Calculated properties

We ran LC-ωPBE-D3(BJ)/SMD//B3LYP-D4 on the Si(OH)3-NHSiH3 + H3O⁺ acid hydrolysis reaction in water (Si–N cleavage, silicon nitride cluster model) (1 M etchant, 6 more waters treated explicitly, associative channel) (remark: this method missed its lab check; the change with temperature is unreliable; ωB97M-V's Si-N barriers are far below those from measured etch rates) and found that its log10 of the Eyring rate per bond in s⁻¹ (80 °C, 1 mol/L of etchant) is 5.1 and its log10 of the Eyring rate per bond in s⁻¹ (160 °C, 1 mol/L of etchant) is 4.6.
When the SiF-Si + NH2O⁻ reaction in water (Si–Si cleavage, (111)-like corner of the H-capped Si10 cage) (1 M etchant, 3 more waters treated explicitly, associative channel) is calculated with r2SCAN-D4/SMD//B3LYP-D4 (remark: this method missed its lab check; the change with temperature is unreliable), the log10 of the Eyring rate per bond in s⁻¹ (80 °C, 1 mol/L of etchant) is 4.5.
When In–P bond cleavage in In(OH)2(H2O)-PH2 (a cluster model of InP) by HF in aqueous solution (explicit solvation by 2 further H2O, 1 mol dm⁻³ etchant, mechanism in which the metal first coordinates the new ligand) is calculated with ωB97M-V/C-PCM//B3LYP-D4 (remark: this method missed its lab check; the change with temperature is unreliable; the metal has fewer neighbors than in many solids, so may react far more easily than its film; the metal may hold too few waters; ωB97M-V's barriers on metals are below measured ones), the log10 of the Eyring rate per bond in s⁻¹ (80 °C, 1 mol/L of etchant) is -1.7.
We ran LC-ωPBE-D3(BJ)/SMD//B3LYP-D4 on Si-N bond breaking by F⁻(aq) in SiCN modeled as a SiF3-NHSi(CH3)3 cluster (1 M etchant, 3 more waters treated explicitly, associative channel) (remark: this method missed its lab check; the change with temperature is unreliable; ωB97M-V's Si-N barriers are far below those from measured etch rates) and found that its log10 of the Eyring rate per bond in s⁻¹ (80 °C, 1 mol/L of etchant) is 6.2.
We ran r2SCAN-D4/SMD//B3LYP-D4 on the aqueous cleavage of the Si-N bond of Si(NHSiH3)(NH2)2-NHSiH3 (a cluster model of silicon nitride) by HF with HCl (3 further explicit waters, etchant at 1 mol/L, its parts already together, associative path) (remark: this method missed its lab check; the change with temperature is unreliable; probably overstates the barrier, as another protonated group would leave first; ωB97M-V's Si-N barriers are far below those from measured etch rates) and found that its log10 of the Eyring rate per bond in s⁻¹ (80 °C, 1 mol/L of preassociated etchant) is 5.8.
When the Si–N bond-breaking reaction of Si(OH)F2-NHSiH3 (a cluster representing silicon nitride) with F⁻ and NH4⁺ in water (extra explicit H2O: 3, etchant: 1 mol/L, preassociated, mechanism: associative) is calculated with PBE0-D3(BJ)/SMD//B3LYP-D4 (remark: this method missed its lab check; the change with temperature is unreliable; ωB97M-V's Si-N barriers are far below those from measured etch rates), the log10 of the Eyring rate per bond in s⁻¹ (80 °C, 1 mol/L of preassociated etchant) is 7.0.
We ran PBE0-D3(BJ)/SMD//B3LYP-D4 on Ge–O bond cleavage in Ge(SiH3)3-OH (a cluster model of SiGe) by HF in aqueous solution (3 more waters included explicitly, 1 mol dm⁻³ etchant, proceeds directly with no adduct) (remark: this method missed its lab check; the change with temperature is unreliable) and found that its log10 of the Eyring rate per bond in s⁻¹ (80 °C, 1 mol/L of etchant) is 1.2.
We ran PBE0-D3(BJ)/SMD//B3LYP-D4 on the aqueous cleavage of the Si-N bond of Si(OSiH3)3-NHSiH3 (a cluster model of silicon oxynitride) by HF2⁻ with NH4⁺ (3 further explicit waters, etchant at 1 mol/L, its parts already together, associative path) (remark: this method missed its lab check; the change with temperature is unreliable; ωB97M-V's Si-N barriers are far below those from measured etch rates) and found that its log10 of the Eyring rate per bond in s⁻¹ (80 °C, 1 mol/L of preassociated etchant) is 2.4.
When the aqueous cleavage of the Ge-Ge bond of GeH2(GeH3)-GeH3 (a cluster model of germanium) by F⁻ (4 further explicit waters, etchant at 1 mol/L, direct path with no adduct) is calculated with r2SCAN-D4/SMD//B3LYP-D4 (remark: this method missed its lab check; the change with temperature is unreliable; ωB97M-V's barriers for Ge and SiGe are far above those from measured etch rates), the log10 of the Eyring rate per bond in s⁻¹ (80 °C, 1 mol/L of etchant) is -10.0.
When the aqueous cleavage of the Si-O bond of Si(OSiH3)F2-OSiH3 (a cluster model of SiO2) by F⁻ (no further explicit waters, etchant at 1 mol/L, associative path) is calculated with LC-ωPBE-D3(BJ)/SMD//B3LYP-D4 (remark: this method missed its lab check; the change with temperature is unreliable; rough, as its top isn't a saddle; with so few waters the barrier may be far off), the log10 of the Eyring rate per bond in s⁻¹ (80 °C, 1 mol/L of etchant) is -5.3.
When aqueous-phase oxidation by H2O2 of the Si-H bond in silicon modeled as a Si(SiH3)3-H cluster (with 4 extra water molecules treated explicitly, 1 mol L⁻¹ etchant, oxidation via a multistep mechanism) is calculated with PBE0-D3(BJ)/SMD//B3LYP-D4 (remark: this method missed its lab check; the change with temperature is unreliable), the log10 of the Eyring rate per bond in s⁻¹ (80 °C, 1 mol/L of etchant) is -8.0.
We ran ωB97M-V/C-PCM//B3LYP-D4 on the aqueous cleavage of the Ta-O bond of TaO(OH)2-OTaO(OH)2 (a cluster model of Ta2O5) by NH2OH (by its O) (3 further explicit waters, etchant at 1 mol/L, a path on which the metal first binds the new group) (remark: this method missed its lab check; the change with temperature is unreliable; the metal has fewer neighbors than in many solids, so may react far more easily than its film; the metal may hold too few waters; ωB97M-V's barriers on metals are below measured ones; forms with a further bridge, which can be much lower, were left out) and found that its log10 of the Eyring rate per bond in s⁻¹ (80 °C, 1 mol/L of etchant) is 1.3.